## freestanding (110)-oriented monoclinic HfO2 (P21/c) thin film with a thickness of 8 cation layers, without adsorbed species
r²SCAN+rVV10 results
remark: not checked against measurements
average bond length in cation layer 1 from the surface (averaged over both surfaces): 2.063 Å
average bond length in cation layer 2 from the surface (averaged over both surfaces): 2.122 Å
average bond length in cation layer 3 from the surface (averaged over both surfaces): 2.117 Å
average bond length in cation layer 4 from the surface (averaged over both surfaces): 2.123 Å

## adsorbate-free Si(100) with buckled Si-Si dimers in a p(2×2) arrangement, O atom (in OH; bonded to H, and to Si of the surface) of reacted SiMe3(OH) (split into C3H9Si (on Si) and OH (on Si)), adsorption density 0.85 nm⁻²
PBEsol ΔSCF on r²SCAN+rVV10 geometries results
remark: its lab check passed, but had no case like this; other products may be lower
binding energy Eb of the oxygen 1s level with respect to the vacuum level of the surface without adsorbates (calibrated to one measured line): 536.99 eV

## Ag interstitial in a-MoN, relaxed from the largest voids, site-averaged
r2SCAN results
remark: a learned potential made the glass
atoms-in-molecules (AIM) charge on Ag in its relaxed site: 0.28 e
Bader volume of Ag at its equilibrium site: 15.8 Å3
Ag magnetic moment at the energy minimum: 0.0 Bohr magnetons
shortest interatomic distance from Ag after relaxation: 2.26 Å

## N on O's site in amorphous In-Zn oxide (In:Zn = 5:1), mean over sites
HISS results
remark: a learned potential made the glass; not checked against measurements, and a related check on crystals missed; the sites that gave a value needn't be typical
energy of the oxygen vacancy filling reaction with half a molecule of N2 (defect charge +2 unfilled and -1 filled, Fermi level at the conduction band minimum, negative if favoured): 0.93 eV
energy of the oxygen vacancy filling reaction with half a molecule of N2 (defect charge 0 unfilled and -1 filled, Fermi level at the conduction band minimum, negative if favoured): 0.56 eV